Simulation summary

| crystal | symmetry | case | theory | remark | result |
|---|---|---|---|---|---|
| amorphous Al2O3/amorphous InGaZnO4 heterostructure | - | Ga atom (bonded to 4 O at 1.80 to 1.89 Å; 1.2 Å from the defect's centre; 0.8 Å into the amorphous InGaZnO4 from the interface) at an O vacancy with added 2 H (charge +4; 1.9 Å into the amorphous InGaZnO4 from the interface) in a stack | HSE06 hybrid DFT | one small model of the interface; includes a wider rearrangement of the stack; atoms move off their sites; the passivant doesn't stay bonded at the defect | ground-state IAO charge of Ga 1.19 e |
| solid Dy(hfac)3(C4H6N2)2 (C4H6N2 has SMILES Cn1ccnc1) | - | molecular crystal, sp. gr. C2/c, Z_prim = 2, one ordered configuration of the disordered crystal | r²SCAN+rVV10//rev-vdW-DF2 | the same calculation in rev-vdW-DF2 missed its lab check on differences between like compounds; the volume may be wrong, to judge by measurements | sublimation energy at 0 K without ZPE 194.4 kJ/mol; ΔH_sub(298 K) 187.5 kJ/mol |
| hexagonal InN | P63mc, #186 | wurtzite, uniaxial tension along [0001], all other stress components relaxed | r2SCAN meta-GGA | - | ε_trans (⊥ load, ⊥ [2-1-10]) at ε_axial = +15% -2.4 %; ε_trans (⊥ load, ⊥ [2-1-10]) at ε_axial = +16.3% -2.3 %; ε_trans (⊥ load, ⊥ [2-1-10]) at ε_axial = +16.9% -2.3 %; ε_trans (⊥ load, ⊥ [2-1-10]) at ε_axial = +17.5% -2.3 %; ε_trans (⊥ load, ⊥ [2-1-10]) at ε_axial = +18.1% -2.2 %; ε_trans (⊥ load, ⊥ [2-1-10]) at ε_axial = +18.8% -2.1 % |
| single Sn adatom on TiN(111) with 1 ML of O occupying the sites of the next N layer | - | unreacted adsorbed state | RPBE | the same calculation in r2SCAN+rVV10 missed its lab check; an idealized termination | −E_ads, relative to the free atom (positive for stable adsorption) 2.36 eV |
| the gas-phase ligand exchange SiH(N(CH3)2)3 + BH3 → SiH2(N(CH3)2)2 + BH2N(CH3)2 | - | - | transition-state theory with Eckart tunneling on r²SCAN-D4//ωB97X-D3(BJ) | not checked against measurements; overstated, as the saddle lies below the reactants | log10 rate constant (cm3 molecule-1 s-1, 100 °C, high-P limit) -9.2; log10 rate constant (cm3 molecule-1 s-1, 200 °C, high-P limit) -9.3; log10 rate constant (cm3 molecule-1 s-1, 300 °C, high-P limit) -9.9; log10 rate constant (cm3 molecule-1 s-1, 400 °C, high-P limit) -10.4 |
| reaction Ni(acac)* → Ni(CH3C(O)CHC(CH2)O)* + H* on Si-terminated NiSi2(111) | - | acac: acetylacetonate | rev-vdW-DF2 | this method missed its lab check; the barrier may be too low, as DFT didn't follow the whole path | activation barrier relative to the adsorbed reactant 0.73 eV |
| tetragonal TaP | I41md, #109 | freestanding 2.85 nm (001) film, Ta-terminated upper face, dissimilar lower face, 20 atomic layers | PBEsol on rescaled r²SCAN geometries | not checked against measurements | formation energy per atom relative to the parent bulk crystal at 0 K 0.187 eV atom⁻¹; effective surface energy γ_eff at 0 K (excess energy per nominal area) 2.75 J m⁻² |
| short-circuited Pt(111)/wurtzite Al0.67Sc0.33N(0001)/Pt(111) capacitor | - | 8 cation planes, ordered alloy with zigzag minority-cation chains, fcc Pt in-plane strained to the film, abrupt interfaces and one domain, metal atoms of the top electrode's first plane replaced by Ti, polarization pointing out of the film at the top interface | r²SCAN+rVV10 | the same calculation in HSE06 missed its lab check; an electrode reconstructed | n-type SBH (polarization away from the interface) 1.71 eV; n-type SBH (polarization into the interface) 0.85 eV; p-type Schottky barrier with polarisation pointing away from the interface 1.38 eV; p-type SBH (polarization into the interface) 2.23 eV |
| non-crystalline Ga-Zn oxide of metal composition Ga:Zn = 2:1 | - | Zn atom (bonded to 4 O at 1.94 to 2.10 Å), quenched structure 6, no defects | LAK on r²SCAN geometries | such values missed their lab check; a learned potential made the glass | electric quadrupole interaction constant C_Q(⁶⁷Zn) 21.2 MHz |
| isolated In adatom at a close-packed step edge of Pt(100) | - | - | r²SCAN+rVV10 | the program warned about an electronic state | minimum Pt distance at the step's foot 2.73 angstrom; QTAIM charge at the foot of the step 0.80 e; Hirshfeld spin moment, absolute value, at the step's foot 0.00 μB |
| P-for-Ta substitution in amorphous TaB2 | - | mean value over the sites sampled | PBEsol on r²SCAN geometries | not checked against measurements; a learned potential made the glass | formation energy of the substitutional atom, bulk P and Ta references 3.11 eV |
| polar orthorhombic (Pca21) HfO2 with Al on 6.25% of the cation sites and W on 3.12% of the cation sites | - | stress-free, one quasi-random Hf29Al2WO64 cell, uniform polarization reversal with the polar and spacer layers swapping roles | r2SCAN meta-GGA | the same calculation in r2SCAN+rVV10 missed its lab check; real films switch at far lower fields | forward intrinsic coercive field (maximum-slope estimate from the switching path) 12.3 MV/cm; intrinsic Ec from the steepest slope of the path (backward) 16.1 MV/cm |
| Rh(111) (clean surface) | - | O atom (bonded to W, and to Rh of the surface) of intact adsorbed WOCl4, adsorption density 1.01 nm⁻² | PBEsol ΔSCF on r²SCAN+rVV10 geometries | not checked against measurements; partly dissociated, with a bond stretched by over 18%; at best metastable, as a reacted form is lower | ΔBE(O 1s) vs. O bonded to W in WOCl4(g) (adsorbate-free surface work function Φ added) -2.87 eV |
| Cu(100) (clean surface) | - | C atom (bonded to 3 H and C) of intact adsorbed acetic acid, adsorption density 0.99 nm⁻² | r²SCAN+rVV10 | - | r(C-H) 1.09 angstrom; interatomic distance between bonded C atoms 1.49 angstrom; vertical distance above the highest heavy atom of the adsorbate-free surface 4.5 angstrom |
| hydroxylated monoclinic HfO2(-111) surface (2.3 terminal OH/nm², 2.3 bridging OH/nm²) | - | surface O atom (bonded to 2 Hf; accepting an H bond from N; 0.7 Å below the adsorbate-free surface's top heavy atom) beside reacted Ta(NtBu)(NEt2)3 (turned into C16H40N4Ta (with H from the slab, on O)), adsorption density 0.57 nm⁻² | PBEsol ΔSCF on r²SCAN+rVV10 geometries | its lab check passed, but had no case like this; other products may be lower | O 1s binding energy (referenced to the vacuum level of the adsorbate-free surface, calibrated to one measured line) 534.27 eV; O 1s core-level shift with respect to the substrate line -1.07 eV |
| InGaZnO4 | - | recoiling O atom, layered, Ga/Zn-ordered structure, axes b < a < c, bonded to 3 In and 1 Zn, 182-atom cell at 0 K, kicked about 3° off [001], 60° from pointing at a bonded neighbour, on a line that passes 1.7 Å from the Zn atom 4.1 Å ahead, one trajectory after a recoil of 14.3 eV | PBEsol on r²SCAN geometries | not checked against measurements; may be off, as a trajectory didn't conserve energy well | excess potential energy ΔE_pot over the pristine lattice at the trajectory's highest-energy snapshot 10.45 eV |
| acidic Mo–O hydrolysis (cluster: MoO2(OH)-OMoO2OH, model for: MoO3, etchant: aq. H3O⁺) | - | 6 more waters included explicitly, 1 mol dm⁻³ etchant, proceeds by hydrolysis | LC-ωPBE-D3(BJ)/SMD//B3LYP-D4 | this method missed its lab check; the change with temperature is unreliable; the metal has fewer neighbors than in many solids, so may react far more easily than its film; the metal may hold too few waters; ωB97M-V's barriers on metals are below measured ones; forms with a further bridge, which can be much lower, were left out | decadic logarithm of the Eyring–Polanyi rate per bond in s⁻¹ at 80 °C with etchant at 1 mol dm⁻³ 6.2; decadic logarithm of the Eyring–Polanyi rate per bond in s⁻¹ at 160 °C with etchant at 1 mol dm⁻³ 5.5 |
| hexagonal ZnO | P63mc, #186 | wurtzite, equibiaxial tensile strain in the (10-10) plane, out-of-plane stress relaxed | r2SCAN meta-GGA | - | relative volume change at 12% biaxial strain 10.4 % |
| 4H-SiC | P63mc, #186 | As-Si pair (As_Si–Si_C), 4H polytype, charge -1, on the C site with 4 Si at 1.88 to 1.90 Å and the Si site with 4 C at 1.88 to 1.89 Å, atom: C with 3 Si at 1.83 to 1.87 Å and 1 As at 2.06 Å, 2.1 Å from the defect | PBEsol ΔSCF on r²SCAN geometries | such values missed their lab check | C 1s binding energy shift with respect to the corresponding site in the pristine bulk -0.99 eV; ΔEB(C 1s) relative to the perfect-crystal C site average -0.97 eV |
| reaction SiCl4* → SiCl3* + Cl* on Si-terminated IrSi(011) (axes b < a < c) precovered with 19.1 Ir per nm² | - | supercell area of 1.57 nm² | harmonic transition-state theory on optB88-vdW//rev-vdW-DF2 | the same calculation in rev-vdW-DF2 missed its lab check on clean surfaces' barriers; the surface itself rearranges; may be too fast, as any rise to the separated fragments isn't counted | log10(kf/s⁻¹) at 200 °C 9.2; log10(kf/s⁻¹) at 300 °C 9.7; log10(kf/s⁻¹) at 400 °C 10.1 |
| amorphous In-Ga oxide (In:Ga = 1:2) | - | Ga atom (bonded to 4 O; 3.27 Å from the defect) at interstitial H (charge -1; as H on metal; nearest metals Ga at 1.5 Å, Ga at 1.9 Å, Ga at 2.8 Å, In at 3.0 Å and Ga at 3.1 Å) | LAK on r²SCAN geometries | such values missed their lab check; a learned potential made the glass; usually not the lowest form at this charge; the sign means little, as η is near 1 | C_Q (e²qQ/h) of ⁷¹Ga -11.5 MHz |
| NH3 adsorbed on Ir(211) precovered with 1.6 (MeCp) per nm² | - | 1.82 nm² cell | RPBE//rev-vdW-DF2 | the same calculation in rev-vdW-DF2 missed its lab check on clean surfaces | adsorption energy ΔE_ads (exothermic negative) -0.60 eV |
| TMS-functionalized amorphous SiO2 with 2.1 O-TMS groups/nm² and 2.1 OH groups/nm² | - | etch step (*O)3Si(OH) + HF(g) + H2O(g) → (*O)2SiF(OH) + *OH + H2O(g) (HF breaking the Si-O back bond, with H2O as the proton's relay), reaction site: Si, initial bonds to O: 1.60, 1.61, 1.62 and 1.65 Å, bond broken: 1.61 Å, cell area: 1.45 nm² | r²SCAN+rVV10 | not checked against measurements; one patch of a glass that a learned potential made; one site of one small amorphous model; the product is barely a minimum | relative energy of the adsorbed product state (separated reactants = 0) 0.24 eV |
| gaseous CFCl2Br | - | name: bromodichlorofluoromethane | binary-encounter-Bethe (BEB) theory on G0W0 levels//ωB97X-D3(BJ) | not checked against measurements | total electron ionization cross section at 12 eV 0.161 Å²; total electron ionization cross section at 15 eV 1.64 Å²; total electron ionization cross section at 20 eV 4.53 Å²; total electron ionization cross section at 30 eV 8.70 Å²; total electron ionization cross section at 50 eV 12.3 Å²; total electron ionization cross section at 70 eV 13.1 Å² |